DFT results

HF adsorbed on bare Cu(111) (coverage 1.14 per nm², intact) was studied in RPA@PBEsol//r²SCAN+rVV10 (remark: not checked against measurements), where its adsorption energy (negative if bound) equals -0.01 eV. Within transition-state theory on r²SCAN+rVV10, the reaction [C6H5N]H* + TaCl5 → [C6H5N]TaCl4* + HCl at a full inhibitor layer of aniline (bound by aniline → C6H6N* + ½ H2; 2.6 per nm²) on bare molybdenum(110) (10 Pa gas pressure, 1.54 nm² cell) (remark: not checked against measurements; with estimated vibrations) is found to have a log10 of the site-normalized net reaction rate in s⁻¹ at 250 °C, with competing channels neglected of -3.2, a log10 of the site-normalized net reaction rate in s⁻¹ at 400 °C, with competing channels neglected of -2.7 and a log10 of the site-normalized net reaction rate in s⁻¹ at 550 °C, with competing channels neglected of -2.3.